DFT results

| crystal | functional | remark | rate per path of descending the step by a hop (25 °C) [s⁻¹] | rate per path of descending the step by a hop (100 °C) [s⁻¹] | rate per path of descending the step by a hop (250 °C) [s⁻¹] | rate per path of descending the step by a hop (400 °C) [s⁻¹] |
|---|---|---|---|---|---|---|
| Mo monomer at an A step (square microfacet) on Ag(111) | transition-state theory on RPBE with r²SCAN+rVV10's prefactor | the same calculation in r2SCAN+rVV10 missed its lab check on barriers; the adatom is metastable, as it's lower once it enters or rearranges the surface | 180000 | 4.4e+06 | 1.7e+08 | 1.2e+09 |